First-principles data

Ge(001)-(2×1)-H surface, neutral N atom on Ge's site, 1.28 nm² surface cell; r2SCAN+rVV10; mean length of the N atom's bonds to the host (in the top atomic layer): 2.09 Å; mean length of the N atom's bonds to the host (in the third atomic layer (under a dimer row)): 2.08 Å; mean length of the N atom's bonds to the host (in the fourth atomic layer (under a dimer row)): 2.10 Å; mean length of the N atom's bonds to the host (in the sixth atomic layer): 2.12 Å; mean length of the N atom's bonds to the host (in the ninth atomic layer): 2.13 Å; mean length of the N atom's bonds to the host (in the top atomic layer, without that site's H): 1.93 Å
clean Si(001)-(2×1) under +1.5% biaxial strain, neutral N atom on Si's site, 2.44 nm² surface cell; r2SCAN+rVV10 (remark: includes a rearrangement of the surface; the dopant has lost some of that site's bonds); mean length of the N atom's bonds to the host (in the second atomic layer): 1.84 Å